Crystal  Symmetry  System  Theory  Remark  Result
NbW  Cmmm, orthorhombic  (010)-oriented surface, 6.8-Å-thick slab  GGA-PBE  -  mean distance to the nearest neighbour 2.761 Å; distance between the film's outermost nuclei 4.614 Å; shortest distance between two atoms 2.709 Å
WC-type NbN  -  (11-20)-oriented surface, 5.9-Å-thick slab  GGA-PBEsol  -  mean distance to the nearest neighbour 2.099 Å; distance between the film's outermost nuclei 4.195 Å; shortest distance between two atoms 2.039 Å
K3Sb  P63/mmc, hexagonal  (0001)-oriented surface, 16.0-Å-thick slab  GGA-PBEsol  -  mean distance to the nearest neighbour 3.519 Å; distance between the film's outermost nuclei 14.20 Å; shortest distance between two atoms 3.476 Å
ordered Ga0.25Al0.75N  Cm, monoclinic  (010)-oriented surface, 4.7-Å-thick slab  GGA-PBE  -  mean distance to the nearest neighbour 1.841 Å; distance between the film's outermost nuclei 3.242 Å; shortest distance between two atoms 1.800 Å
RuNi  R-3m, rhombohedral  (11-20)-oriented surface, 6.5-Å-thick slab  r²SCAN  -  mean distance to the nearest neighbour 2.464 Å; distance between the film's outermost nuclei 4.962 Å; shortest distance between two atoms 2.429 Å
Sc5InN6  C2/m  (100) surface, 4.8 Å film  GGA-PBEsol  -  mean distance to the nearest neighbour 2.195 Å; distance between the film's outermost nuclei 3.197 Å; shortest distance between two atoms 2.153 Å
Zn5S2Se2Te  Imm2, orthorhombic  (100)-oriented surface, 6.0-Å-thick slab  r²SCAN  -  mean distance to the nearest neighbour 2.370 Å; distance between the film's outermost nuclei 4.679 Å; shortest distance between two atoms 2.289 Å
Mg6S3Te2Se  P31m  (10-10) surface, 12.8 Å film  GGA-PBE  -  mean distance to the nearest neighbour 2.500 Å; distance between the film's outermost nuclei 11.72 Å; shortest distance between two atoms 2.375 Å
HfC  -  (110) slab, t ≈ 10 Å, outermost Hf atoms replaced with Zr  GGA-PBE  -  mean distance to the nearest neighbour 2.234 Å; height between the outermost atoms 8.038 Å; distance from a replaced site to the nearest atom of the rest of the film 2.198 Å
VMnP  P4/nmm, tetragonal  (100)-oriented surface, 3.5-Å-thick slab  GGA-PBE  -  mean distance to the nearest neighbour 2.386 Å; distance between the film's outermost nuclei 2.089 Å; shortest distance between two atoms 2.382 Å
D023 ZrAl3  I4/mmm  (100) surface, 6.0 Å film  GGA-PBEsol  -  mean distance to the nearest neighbour 2.821 Å; distance between the film's outermost nuclei 4.196 Å; shortest distance between two atoms 2.788 Å
TaGeSi  P3212, trigonal  (0001)-oriented surface, 6.7-Å-thick slab  GGA-PBEsol  -  mean distance to the nearest neighbour 2.617 Å; distance between the film's outermost nuclei 4.759 Å; shortest distance between two atoms 2.530 Å
ScSe  -  (110) slab, t ≈ 12 Å, outermost Se atoms replaced with S  GGA-PBE  -  mean distance to the nearest neighbour 2.618 Å; height between the outermost atoms 9.673 Å; distance from a replaced site to the nearest atom of the rest of the film 2.572 Å
rhombohedral Sb  -  (10-11)-oriented surface, 10.8-Å-thick slab  GGA-PBE  -  mean distance to the nearest neighbour 2.966 Å; distance between the film's outermost nuclei 8.956 Å; shortest distance between two atoms 2.960 Å
MnZn  Pm-3m  (110) surface, 6.2 Å film  GGA-PBEsol  -  mean distance to the nearest neighbour 2.544 Å; distance between the film's outermost nuclei 4.341 Å; shortest distance between two atoms 2.543 Å
WSSe  P-3m1, trigonal  2D sheet, 4L  PBE+D3(BJ)  -  mean distance to the nearest neighbour 2.453 Å; height between the outermost atoms 21.95 Å; mean spacing of the layers 6.208 Å
cubic Ag2O  -  (111)-oriented surface, 8.2-Å-thick slab  GGA-PBEsol  -  mean distance to the nearest neighbour 2.050 Å; distance between the film's outermost nuclei 6.748 Å; shortest distance between two atoms 2.022 Å
GaAs  -  (110) slab, t ≈ 10 Å, outermost As atoms replaced with P  GGA-PBE  -  mean distance to the nearest neighbour 2.431 Å; height between the outermost atoms 8.278 Å; distance from a replaced site to the nearest atom of the rest of the film 2.394 Å
Ba2SnPbO6  I4/m, tetragonal  (100)-oriented surface, 11.8-Å-thick slab  r²SCAN  -  mean distance to the nearest neighbour 2.165 Å; distance between the film's outermost nuclei 11.33 Å; shortest distance between two atoms 1.948 Å
Mg2BeCd2Te5  R3m  (11-20) surface, 9.0 Å film  GGA-PBE  -  mean distance to the nearest neighbour 2.683 Å; distance between the film's outermost nuclei 7.584 Å; shortest distance between two atoms 2.390 Å
cubic Ti2C  -  (001)-oriented surface, 8.6-Å-thick slab  GGA-PBE  -  mean distance to the nearest neighbour 2.088 Å; distance between the film's outermost nuclei 6.643 Å; shortest distance between two atoms 2.075 Å
full-Heusler VMn2Si  -  (110)-oriented surface, 7.9-Å-thick slab  GGA-PBEsol  doubtful  mean distance to the nearest neighbour 2.395 Å; distance between the film's outermost nuclei 6.154 Å; shortest distance between two atoms 2.381 Å
AlB2  P6/mmm, hexagonal  (11-20)-oriented surface, 7.5-Å-thick slab  GGA-PBEsol  -  mean distance to the nearest neighbour 1.910 Å; distance between the film's outermost nuclei 6.431 Å; shortest distance between two atoms 1.656 Å
CdZnTe2  P3m1  (11-20) surface, 9.0 Å film  GGA-PBE  -  mean distance to the nearest neighbour 2.683 Å; distance between the film's outermost nuclei 7.489 Å; shortest distance between two atoms 2.606 Å
ordered Zr0.5Ti0.5N  P4/mmm, tetragonal  (110)-oriented surface, 6.6-Å-thick slab  LDA  -  mean distance to the nearest neighbour 2.117 Å; distance between the film's outermost nuclei 4.524 Å; shortest distance between two atoms 1.987 Å
K2Se3  Cmc21, orthorhombic  (110)-oriented surface, 17.9-Å-thick slab  LDA  -  mean distance to the nearest neighbour 2.717 Å; distance between the film's outermost nuclei 17.02 Å; shortest distance between two atoms 2.373 Å
Ga3P2As  P3m1, trigonal  (11-20)-oriented surface, 7.8-Å-thick slab  GGA-PBEsol  -  mean distance to the nearest neighbour 2.350 Å; distance between the film's outermost nuclei 6.596 Å; shortest distance between two atoms 2.320 Å
AgIn2  -  (101) film, about 9 Å thick, with Au for the outermost In  GGA-PBE  -  mean distance to the nearest neighbour 2.849 Å; height between the outermost atoms 6.580 Å; distance from a replaced site to the nearest atom of the rest of the film 2.847 Å
NaLaO2  I41/amd  (110) surface, 6.8 Å film  GGA-PBE  -  mean distance to the nearest neighbour 2.249 Å; distance between the film's outermost nuclei 4.809 Å; shortest distance between two atoms 2.228 Å
Pb4SnSe5  I4/mmm, tetragonal  (110)-oriented surface, 9.1-Å-thick slab  GGA-PBEsol  -  mean distance to the nearest neighbour 2.939 Å; distance between the film's outermost nuclei 5.973 Å; shortest distance between two atoms 2.854 Å
BPS4  I-4, tetragonal  (100)-oriented surface, 13.2-Å-thick slab  r²SCAN  -  mean distance to the nearest neighbour 1.940 Å; distance between the film's outermost nuclei 14.23 Å; shortest distance between two atoms 1.862 Å
AuCuSn2  P312, trigonal  (11-20)-oriented surface, 7.3-Å-thick slab  r²SCAN  -  mean distance to the nearest neighbour 2.630 Å; distance between the film's outermost nuclei 6.000 Å; shortest distance between two atoms 2.584 Å